First-principles data

We ran r2SCAN meta-GGA on SrP2O6 (space group P21/c) and found that its εs is 6.

We ran r²SCAN and r²SCAN+rVV10 on Tl2HgSnSe4 (space group I-42m) and found that its εs is 27.

When BaCaTe2 (barium calcium telluride) (space group R-3m) is calculated with r²SCAN and r²SCAN+rVV10, the εs is 11.

We ran r²SCAN and r²SCAN+rVV10 on InGa3As4 (space group P-43m) and found that its εs is 14.

When Ca2Li2O13Si5 (space group P-1) is calculated with r2SCAN meta-GGA, the εs is 7.

When In3AlSb4 (indium aluminum antimonide) (space group P-43m) is calculated with r²SCAN and r²SCAN+rVV10, the εs is 15.

We ran r²SCAN and r²SCAN+rVV10 on GeSe3TeZr (space group Cmc2_1) and found that its εs is 14.

When KInW2O8 (potassium indium tungsten oxide) (space group P-3m1) is calculated with r2SCAN meta-GGA, the εs is 6.